First-principles data

Q: What does HSE06 give for a neutral vacancy on the aluminum sublattice in YMn₂Al₂C (yttrium manganese aluminum carbide) (space group P4/mmm) (supercell size: 24 atoms, reference: pure elements) (remark: doubtful: it includes the strain energy of another functional's geometry)?
A: The formation energy is -0.82 eV.

Q: What does PBEsol give for a neutral vacancy on the gallium sublattice (next to 1 N) in Ga₂InN₂As (space group P3m1) (periodic cell with 24 atoms)?
A: The mean density of states in a window of roughly ±0.4 eV centred on EF is 0.180 states/eV per atom.

Q: What does r2SCAN give for a neutral vacancy on the calcium sublattice (site 2 of 2) in Ca₂IrSi (calcium iridium silicide) (space group R3m) (supercell size: 28 atoms, reference: pure elements)?
A: The formation energy is 2.51 eV.

Q: What does AM05 give for a (001)-oriented alpha-dimagnesium tricarbide surface (t_film = 9.3 Å) (remark: doubtful: it includes the strain energy of another functional's geometry)?
A: The E_surf is 1.14 J/m².

Q: What does r2SCAN+D3(BJ) give for a neutral vacancy on the selenium sublattice (site 3 of 6) in GaIn₇Se₆S₂ (space group P1) (supercell size: 32 atoms, reference: pure elements)?
A: The formation energy is 2.53 eV.

Task: estimate the r2SCAN result for AgIn5 (space group P4/mmm).
Answer: formation energy 0.01 eV/atom

Task: estimate the SCAN+rVV10 result for Hf₂TiSi₂ (hafnium titanium silicide) (space group P4/mbm).
Answer: computed energy band gap 0.00 eV

Task: estimate the HSE06 result for the (110) surface of Ba3Cu2Si4 (space group C2/m) (7.7 Å film) (remark: doubtful: it includes the strain energy of another functional's geometry).
Answer: E_surf 0.67 J/m²